First-principles data

Q: What does PET-OMat-S (machine-learned potential) give for tetragonal Ca3W2As6 [I4/mmm, tetragonal]?
A: The V/N is 24.9 A^3/atom.

Q: What does r²SCAN give for rhombohedral cadmium hafnate [R3c, rhombohedral]?
A: The E_form is -2.76 eV atom⁻¹.

Q: What does MACE-MPA-0 (machine-learned potential) give for cubic LaSc3S4 [Pm-3m, cubic] (+0.75% biaxial strain in the (001) plane)?
A: The wavenumber of the lowest-lying optical phonon at the Brillouin zone centre (negative if imaginary) is 56.28 cm-1.

Q: What does PET-OMat-S (machine-learned potential) give for YRuRh2C [P4/mmm]?
A: The compression modulus is 201 GPa.